Ga₅As₃Se₃ [No. 25], arsenic-site germanium (site 1 of 2), 1 out of 12 / HSE06 hybrid DFT (remark: doubtful: it includes the strain energy of another functional's geometry) / substitution energy 1.7 eV
Mo2GaC MAX phase [P63/mmc], Ta substituting for Mo, 1 in 16 / r2SCAN+rVV10 (remark: doubtful: it includes the strain energy of another functional's geometry) / substitution energy -0.9 eV